PET-OMAD-S+D3(BJ) (machine-learned potential) gives GaAl₂NP₂ in Imm2, no. 44 (at 6 GPa) an average lattice thermal conductivity at room temperature of 31.93 W m⁻¹ K⁻¹ and a κl,avg (300 K, no isotope scattering) of 32.55 W m⁻¹ K⁻¹.
PET-OMat-S (machine-learned potential) predicts that AlB₃N₄ in P4̄3m, no. 215 has an average lattice thermal conductivity at room temperature of 109.4 W m⁻¹ K⁻¹ and a κl,avg (300 K, no isotope scattering) of 115.5 W m⁻¹ K⁻¹.
r2SCAN gives SrMg₂N₂ in P3̄m1, no. 164 an average lattice thermal conductivity at room temperature of 11.81 W m⁻¹ K⁻¹, a κ_lat ⊥ c at room temperature of 13.28 W m⁻¹ K⁻¹, a lattice contribution to the c-axis thermal conductivity at room temperature of 8.863 W m⁻¹ K⁻¹ and a κl,avg (300 K, no isotope scattering) of 12.01 W m⁻¹ K⁻¹.
PET-MAD-S 1.6 (machine-learned potential) predicts that ordered Sc₀.₅In₀.₅N in I4₁/amd, no. 141 (at 7.5 GPa) has an average lattice thermal conductivity at room temperature of 20.10 W m⁻¹ K⁻¹, a κ_lat ⊥ c at room temperature of 20.58 W m⁻¹ K⁻¹, a lattice contribution to the c-axis thermal conductivity at room temperature of 19.14 W m⁻¹ K⁻¹ and a κl,avg (300 K, no isotope scattering) of 20.12 W m⁻¹ K⁻¹.
PBEsol predicts that normal spinel Mg2SnO4 in Fd-3m has an average lattice thermal conductivity at room temperature of 25.78 W m⁻¹ K⁻¹ and a κl,avg (300 K, no isotope scattering) of 26.93 W m⁻¹ K⁻¹.
PET-MAD-S 1.6 (machine-learned potential) predicts that CaTi₂O₅ in Pmmn, no. 59 has an average lattice thermal conductivity at room temperature of 6.178 W m⁻¹ K⁻¹ and a κl,avg (300 K, no isotope scattering) of 6.221 W m⁻¹ K⁻¹.
PET-OMat-S (machine-learned potential) gives L21 TaFe₂Al (+0.8% biaxial strain in the (110) plane) an average lattice thermal conductivity at room temperature of 26.41 W m⁻¹ K⁻¹ and a κl,avg (300 K, no isotope scattering) of 26.72 W m⁻¹ K⁻¹.
PET-OMAD-S (machine-learned potential) gives ordered Mg₀.₇₅Zn₀.₂₅O in R3̄m, no. 166 an average lattice thermal conductivity at room temperature of 10.63 W m⁻¹ K⁻¹, a κ_lat ⊥ c at room temperature of 12.86 W m⁻¹ K⁻¹, a lattice contribution to the c-axis thermal conductivity at room temperature of 6.157 W m⁻¹ K⁻¹ and a κl,avg (300 K, no isotope scattering) of 11.03 W m⁻¹ K⁻¹.
PET-OMat-S (machine-learned potential) gives B₂NP in P4̄m2, no. 115 (-1% biaxial strain in the (001) plane) an average lattice thermal conductivity at room temperature of 123.4 W m⁻¹ K⁻¹, a κ_lat ⊥ c at room temperature of 129.1 W m⁻¹ K⁻¹, a lattice contribution to the c-axis thermal conductivity at room temperature of 112.0 W m⁻¹ K⁻¹ and a κl,avg (300 K, no isotope scattering) of 130.6 W m⁻¹ K⁻¹.
PET-OMAD-S+D3(BJ) (machine-learned potential) gives ordered Mg₀.₄Zn₀.₆O in I4̄m2, no. 119 (at 3 GPa) an average lattice thermal conductivity at room temperature of 24.24 W m⁻¹ K⁻¹, a κ_lat ⊥ c at room temperature of 29.18 W m⁻¹ K⁻¹ and a κl,avg (300 K, no isotope scattering) of 25.87 W m⁻¹ K⁻¹.
PET-MAD-S 1.6 (machine-learned potential) gives MgCN2 in R-3m (+1% uniaxial strain along [0001]) an average lattice thermal conductivity at room temperature of 24.53 W m⁻¹ K⁻¹, a κ_lat ⊥ c at room temperature of 22.72 W m⁻¹ K⁻¹, a lattice contribution to the c-axis thermal conductivity at room temperature of 28.15 W m⁻¹ K⁻¹ and a κl,avg (300 K, no isotope scattering) of 25.47 W m⁻¹ K⁻¹.
r2SCAN gives CaAgAsO₄ in Cmcm, no. 63 (remark: doubtful) an average lattice thermal conductivity at room temperature of 3.022 W m⁻¹ K⁻¹ and a κl,avg (300 K, no isotope scattering) of 3.030 W m⁻¹ K⁻¹.